Calculations on Se substituting for As (next to 6 Na and 3 Sr) in NaSrAs (P-62m) (1 in 9) with rev-vdW-DF2 yield a theoretical widest gap near the Fermi level of 0.603 eV and a theoretical gap between filled and empty levels of 0.000 eV.